{"compound": "Cl substituting for Al at the coincidence interface of NiAl(110) with N-terminated wurtzite AlN(000-1)", "system": "one solute atom per 0.93 nm², with AlN strained 3.7% and -2.7% to fit a 8:11 surface-cell match at 12.4° rotation", "method": "RPBE", "remark": "the same calculation in r2SCAN missed its lab check; an idealized interface, with no sites tried inside the AlN; the conductor would break within itself first", "Rice-Wang change in cleavage work per impurity atom (negative when embrittling), impurity left on the NiAl side of the cleaved interface [eV]": -2.80}
{"compound": "P at the Ru(0001)/N-terminated wurtzite AlN(000-1) coincidence interface", "system": "one solute atom per 0.76 nm², with AlN strained 0.5% and 0.5% to fit a 4:3 surface-cell match at 30° rotation", "method": "DFT-PBEsol", "remark": "the same calculation in r2SCAN missed its lab check; an idealized interface, with no sites tried inside the AlN; includes a transfer of charge that parted faces wouldn't have", "Rice-Wang change in cleavage work per impurity atom (negative when embrittling), impurity left on the AlN side of the cleaved interface [eV]": -2.38}
{"compound": "F at the Cu(111)/Ta-terminated rock-salt TaN(111) coincidence interface", "system": "one solute atom per 0.72 nm², with TaN strained -2.3% and -2.3% to fit a 13:9 surface-cell match at 13.9° rotation", "method": "RPBE", "remark": "the same calculation in r2SCAN missed its lab check; an idealized interface, with no sites tried inside the TaN; the partner has distorted; the conductor would break within itself first", "Δ(2γ_int) per solute atom in the Rice-Wang model, solute on the Cu fracture surface (negative = embrittling) [eV]": -0.75}
{"compound": "Al replacing Si at the (111) twin boundary in NiSi with the MnP structure", "system": "one impurity atom per 1.14 nm²", "method": "RPBE", "remark": "not checked against measurements; the cut leaves faces that lie above the crystal's plain ones", "Rice-Wang embrittlement energy per solute atom, signed negative for embrittlers and positive for cohesion enhancers, solute at its lowest-energy site on either fracture surface [eV]": -0.22}
{"compound": "Ta_Si at the (211) twin boundary in C11b WSi2", "system": "one impurity atom per 0.85 nm²", "method": "RPBE", "remark": "not checked against measurements", "Rice-Wang change in work of separation per solute atom, solute left in its as-cleaved position (negative if embrittling) [eV]": 1.19}
{"compound": "Cl at the [1-10] Σ11 (113) symmetric tilt grain boundary in bcc W", "system": "one impurity atom per 1.00 nm²", "method": "RPBE", "remark": "only its sign in r2SCAN was checked against measurements", "Rice-Wang embrittlement energy per solute atom, signed negative for embrittlers and positive for cohesion enhancers, solute at its lowest-energy site on either fracture surface [eV]": -4.69}
{"compound": "hcp-Ru STGB (10-11)[1-210] with Cr solute", "system": "one impurity atom per 0.66 nm²", "method": "DFT-r2SCAN", "remark": "only its sign was checked against measurements", "Rice-Wang embrittlement energy per solute atom, signed negative for embrittlers and positive for cohesion enhancers, solute at its lowest-energy site on either fracture surface [eV]": -0.09, "change in ideal work of separation per area, solute in its most stable free-surface site on either side [J m⁻²]": -0.02}
{"compound": "interstitial O at the coincidence interface of tetragonal MoSi2(110) with N-terminated TiN(111)", "system": "one solute atom per 0.71 nm², matched at 4:9 surface cells, rotated by 0.1°, TiN strained by 0.9% and 0.6%", "method": "DFT-r2SCAN", "remark": "this method missed its lab check; an idealized interface, with no sites tried inside the TiN; the fracture surfaces are metastable", "Rice-Wang change in cleavage work per impurity atom (negative when embrittling), impurity left on the MoSi2 side of the cleaved interface [eV]": -2.04, "segregation-induced change in W_sep per unit area (solute staying on the MoSi2 fracture surface) [J m⁻²]": -0.46}
{"compound": "B interstitial at the Σ3(111)[1-10] symmetric tilt boundary in CaF2-type NiSi2", "system": "one impurity atom per 0.88 nm²", "method": "DFT-PBEsol", "remark": "not checked against measurements; on the faces it's nearly two separate defects", "Rice-Wang change in work of separation per solute atom, solute left in its as-cleaved position (negative if embrittling) [eV]": 1.41}
{"compound": "Mn substituting for Ti at the coincidence interface of C54 TiSi2(001) with Ti-terminated TiN(111)", "system": "one solute atom per 1.38 nm², matched at 7:19 surface cells, rotated by 4.2°, TiN strained by -3.1% and -3.6%, with a the shortest axis and c the longest", "method": "DFT-PBEsol", "remark": "the same calculation in r2SCAN missed its lab check; an idealized interface, with no sites tried inside the TiN; the host has moments that may be an artifact; the interface was relaxed in a higher electronic state; the conductor would break within itself first", "Rice-Wang change in cleavage work per impurity atom (negative when embrittling), impurity left on the TiN side of the cleaved interface [eV]": 2.24}
{"compound": "Co at the coincidence interface of Rh(111) with Ti(0001)", "system": "one solute atom per 1.00 nm², matched at 16:13 surface cells, rotated by 13.9°, Ti strained by 1.6% and 1.6%", "method": "DFT-PBEsol", "remark": "the same calculation in r2SCAN missed its lab check; an idealized interface, with no sites tried inside the Ti; a lower structure may exist; the conductor would break within itself first", "Δ(2γ_int) per solute atom in the Rice-Wang model, solute on the Ti fracture surface (negative = embrittling) [eV]": -0.52}
{"compound": "Cr-doped Rh Σ5 (210)[001] symmetric tilt grain boundary (fcc)", "system": "one impurity atom per 0.81 nm²", "method": "DFT-r2SCAN", "remark": "only its sign was checked against measurements; the host has moments that may be an artifact", "Rice-Wang embrittlement energy per solute atom, signed negative for embrittlers and positive for cohesion enhancers, solute at its lowest-energy site on either fracture surface [eV]": -0.11, "change in ideal work of separation per area, solute in its most stable free-surface site on either side [J m⁻²]": -0.02}
{"compound": "carbon at the coincidence-lattice interface of iridium (111) with the (0001) face of β-phase Si3N4", "system": "one solute atom per 1.60 nm², with Si3N4 strained 3.2% and 3.2% to fit a 25:3 surface-cell match at 30° rotation", "method": "DFT-r2SCAN", "remark": "this method missed its lab check; an idealized interface, with no sites tried inside the Si3N4; may include a gain of the host's own; the fracture surfaces are metastable", "Δ(2γ_int) per solute atom in the Rice-Wang model, solute on the Ir fracture surface (negative = embrittling) [eV]": 0.74, "solute-induced change in work of separation, with the solute on the Ir side after fracture [J m⁻²]": 0.07}
{"compound": "Co substituting for Al at the coincidence interface of Al-terminated θ-CuAl2(001) with two sheets of graphene", "system": "solute coverage of one atom per 1.08 nm², surface unit cells matched 3:20, relative rotation 15°, 3.5% and -0.4% strain on graphene", "method": "RPBE+D4", "remark": "the same calculation in r2SCAN missed its lab check; an idealized interface, with no sites tried inside the graphene; its dispersion energy is unsure; its electronic state is unsure", "Rice-Wang change in cleavage work per impurity atom (negative when embrittling), impurity left on the CuAl2 side of the cleaved interface [eV]": -0.12}
{"compound": "C-for-Si substitutional defect at the coincidence heterointerface between C54 TiSi2(001) and bcc Ta(110)", "system": "area per solute atom 1.18 nm², surface unit cell ratio 6:15, rotation angle 10.7°, Ta strain 1.6% and 0.2%, axis convention a < b < c", "method": "DFT-PBEsol", "remark": "the same calculation in r2SCAN missed its lab check; an idealized interface, with no sites tried inside the Ta; a lower, rearranged form isn't counted; the conductor would break within itself first", "Rice-Wang change in cleavage work per impurity atom (negative when embrittling), impurity left on the TiSi2 side of the cleaved interface [eV]": -0.66}
{"compound": "interfacial Fe in the Mo(110)/SiO2(0001) coincidence interface (crystalline SiO2, α-quartz structure, O-terminated)", "system": "one solute atom per 1.19 nm², with SiO2 strained -0.9% and -4.3% to fit a 17:6 surface-cell match at 4.7° rotation", "method": "DFT-r2SCAN", "remark": "this method missed its lab check; an idealized interface, with no sites tried inside the SiO2; the partner has distorted; the conductor would break within itself first; the fracture surfaces are metastable; the bare oxygen-rich face may have a lower form", "Δ(2γ_int) per solute atom in the Rice-Wang model, solute on the Mo fracture surface (negative = embrittling) [eV]": 0.05, "solute-induced change in work of separation, with the solute on the Mo side after fracture [J m⁻²]": 0.01}
{"compound": "sulfur substituting for nickel at the coincidence interface between Si-terminated NiSi2(111) and Ta-terminated WC-type TaN(0001)", "system": "one solute atom per 0.88 nm², with TaN strained -1% and -1% to fit a 7:12 surface-cell match at 10.9° rotation", "method": "DFT-r2SCAN", "remark": "this method missed its lab check; an idealized interface, with no sites tried inside the TaN; the host has moments that may be an artifact; the conductor would break within itself first", "Rice-Wang change in cleavage work per impurity atom (negative when embrittling), impurity left on the NiSi2 side of the cleaved interface [eV]": -1.29, "segregation-induced change in W_sep per unit area (solute staying on the NiSi2 fracture surface) [J m⁻²]": -0.24}
{"compound": "Sn at the coincidence interface of Ir(111) with Si-terminated 3C-SiC(111)", "system": "one solute atom per 0.77 nm², matched at 4:3 surface cells, rotated by 30°, SiC strained by 1.9% and 1.9%", "method": "RPBE", "remark": "the same calculation in r2SCAN missed its lab check; an idealized interface, with no sites tried inside the SiC; the conductor would break within itself first", "Δ(2γ_int) per solute atom in the Rice-Wang model, solute on the Ir fracture surface (negative = embrittling) [eV]": -1.26}
{"compound": "Ti substituting for Si at the coincidence interface of tetragonal WSi2(110) with Si-terminated 3C-SiC(111)", "system": "one solute atom per 0.71 nm², with SiC strained -1.7% and -2.5% to fit a 4:9 surface-cell match at 0.2° rotation", "method": "DFT-PBEsol", "remark": "the same calculation in r2SCAN missed its lab check; an idealized interface, with no sites tried inside the SiC; includes a transfer of charge that parted faces wouldn't have", "Rice-Wang change in cleavage work per impurity atom (negative when embrittling), impurity left on the SiC side of the cleaved interface [eV]": 2.06}
{"compound": "Mg at the coincidence interface of Ir(111) with bcc Ta(110)", "system": "A = 0.77 nm² per solute, coincidence lattice of 6:5 surface meshes, azimuthal rotation 19.5°, Ta strained by 0.8% and -1.3%", "method": "RPBE", "remark": "the same calculation in r2SCAN missed its lab check; an idealized interface, with no sites tried inside the Ta; the conductor would break within itself first", "Δ(2γ_int) per solute atom in the Rice-Wang model, solute on the Ir fracture surface (negative = embrittling) [eV]": -0.60}
{"compound": "Si at the coincidence interface of Rh(111) with O-terminated α-quartz SiO2(0001)", "system": "one solute atom per 0.81 nm², matched at 13:4 surface cells, rotated by 13.9°, SiO2 strained by -1.5% and -1.5%", "method": "DFT-r2SCAN", "remark": "this method missed its lab check; an idealized interface, with no sites tried inside the SiO2; may depend strongly on the coverage; the host has moments that may be an artifact; the fracture surfaces are metastable; the bare oxygen-rich face may have a lower form", "Δ(2γ_int) per solute atom in the Rice-Wang model, solute on the Rh fracture surface (negative = embrittling) [eV]": 1.72, "solute-induced change in work of separation, with the solute on the Rh side after fracture [J m⁻²]": 0.34}
{"compound": "C replacing N at the (11-21) twin boundary in TaN with the WC structure", "system": "one impurity atom per 0.66 nm²", "method": "RPBE", "remark": "not checked against measurements", "Rice-Wang embrittlement energy per solute atom, signed negative for embrittlers and positive for cohesion enhancers, solute at its lowest-energy site on either fracture surface [eV]": -0.29}
{"compound": "Ta impurity in the Σ27 (115)/[1-10] symmetrical tilt grain boundary of fcc Cu", "system": "one impurity atom per 1.00 nm²", "method": "RPBE", "remark": "only its sign in r2SCAN was checked against measurements", "Rice-Wang embrittlement energy per solute atom, signed negative for embrittlers and positive for cohesion enhancers, solute at its lowest-energy site on either fracture surface [eV]": 0.18}
{"compound": "tetragonal MoSi2(110)/β-Si3N4(0001) coincidence interface with Mn substituting for Si", "system": "one solute atom per 0.53 nm², with Si3N4 strained 3.1% and 2.8% to fit a 3:1 surface-cell match at 29.9° rotation", "method": "DFT-r2SCAN", "remark": "this method missed its lab check; an idealized interface, with no sites tried inside the Si3N4; the fracture surfaces are metastable", "Rice-Wang change in cleavage work per impurity atom (negative when embrittling), impurity left on the MoSi2 side of the cleaved interface [eV]": -0.21, "segregation-induced change in W_sep per unit area (solute staying on the MoSi2 fracture surface) [J m⁻²]": -0.06}